DFT results

We ran hybrid DFT (HSE06) on the yttrium–germanium complex (Y_Al–Ge_Al) in sapphire (alumina) (charge 0, spin 1/2, about C3 symmetry, nucleus: O with 3 Al at 1.84 to 1.96 Å and 1 Ge at 1.98 Å, 1.98 Å from the atom with the most spin, mean of 3 alike) (remark: this charge is never the stable one) and found that its ¹⁷O principal hyperfine coupling constant (smallest in magnitude) is -110 MHz, its principal component of A(¹⁷O) with the second-largest magnitude is -110 MHz, its largest-magnitude principal value of the ¹⁷O hyperfine tensor is -166 MHz and its core-polarization contribution to the ¹⁷O isotropic hyperfine coupling constant is 13.6 MHz.
When the fluorine–aluminum complex (F_O–Al_Hf) in ordered Hf0.5Zr0.5O2 (Pc) (polar orthorhombic phase, Hf and Zr in alternate (001) planes, charge -1, spin 1/2, on the O site with 2 Hf and 1 Zr at a mean 2.11 Å, about C1 symmetry, nucleus: O with 2 Zr at 2.13 to 2.18 Å and 2 Hf at 2.13 to 2.29 Å, 2.18 Å from the atom with the most spin) is calculated with hybrid DFT (HSE06), the ¹⁷O principal hyperfine coupling constant (smallest in magnitude) is -2.83 MHz, the principal component of A(¹⁷O) with the second-largest magnitude is -3.42 MHz, the largest-magnitude principal value of the ¹⁷O hyperfine tensor is -20.2 MHz and the core-polarization contribution to the ¹⁷O isotropic hyperfine coupling constant is 3.37 MHz.
When the vacancy–scandium complex (V_O–Sc_Hf) in ferroelectric orthorhombic hafnium oxide (charge +2, spin 1/2, on the O site with 3 Hf at a mean 2.10 Å, about C1 symmetry, nucleus: O with 2 Hf at 2.06 to 2.18 Å and 1 Sc at 2.09 Å, 2.73 Å from the atom with the most spin) is calculated with hybrid DFT (HSE06) (remark: the electron may be partly the host's own), the ¹⁷O principal hyperfine coupling constant (smallest in magnitude) is 0.11 MHz, the principal component of A(¹⁷O) with the second-largest magnitude is 0.24 MHz, the largest-magnitude principal value of the ¹⁷O hyperfine tensor is -12.3 MHz and the core-polarization contribution to the ¹⁷O isotropic hyperfine coupling constant is 3.28 MHz.
We ran hybrid DFT (HSE06) on vanadium incorporated on the zirconium sublattice in monoclinic zirconia (P2_1/c) (charge -1, spin 1, about C1 symmetry, nucleus: O with 2 Zr at 2.03 to 2.05 Å and 1 V at 2.05 Å, 2.05 Å from the atom with the most spin) and found that its ¹⁷O principal hyperfine coupling constant (smallest in magnitude) is 0.65 MHz, its principal component of A(¹⁷O) with the second-largest magnitude is -1.19 MHz, its largest-magnitude principal value of the ¹⁷O hyperfine tensor is 2.80 MHz and its core-polarization contribution to the ¹⁷O isotropic hyperfine coupling constant is -0.45 MHz.